DFT results

low-density a-SiO$_2$, one HF molecule, at one supercell's bottleneck, ringed by 9 Si and 9 O atoms and centred 2.56 Å from the nearest atom of the empty host, with a closest H–O contact of 2.08 Å | r2SCAN+rVV10 (remark: not checked against measurements; the glass is a bond-switching model; a lower path may be missing) | overall permeation barrier along the optimal minimum-energy path (MEP) through the glass, referenced to the isolated gas species: -0.23 eV | diffusion barrier (highest point on the lowest-barrier path through the glass, relative to the lowest-energy site): 0.25 eV | ZPE correction to the permeation barrier: 0.04 eV